DFT results

- bare W(110), reaction [C4H9S]* + ZrCl4 → Cl* + [C4H9S]ZrCl3 at a full inhibitor layer of butanethiol (bound by BuSH → C4H9S* + ½ H2; 6.1 per nm²), 1.48 nm² cell, gas at 10 Pa: transition-state theory on r2SCAN+rVV10 (remark: not checked against measurements; from a constrained structure, not a true saddle; the top may be a constrained point on the way into the layer; with estimated vibrations) log10 of the prefactor of the reaction from the adsorbed state in s⁻¹ at 250 °C 12.1, log10(k/s⁻¹) from the adsorbed state at 250 °C -24.2
- bare TiN(100) slab, reaction Ru(cymene)(chd) → Ru(chd)* + cymene* (Ru(cymene)(chd) = (1,3-cyclohexadiene)(p-cymene)ruthenium) at a full inhibitor layer of aniline (bound by aniline → C6H6N* + ½ H2; 4.5 per nm²), less one molecule per cell,, supercell area 1.78 nm², p_gas = 10 Pa: transition-state theory on r2SCAN+rVV10 (remark: not checked against measurements; from a constrained structure, not a true saddle; its electronic state is in doubt; the inhibitors move aside, over an unknown barrier; with estimated vibrations) log10 of the prefactor of the reaction from the adsorbed state in s⁻¹ at 250 °C 12.6, log10(k/s⁻¹) from the adsorbed state at 250 °C -38.9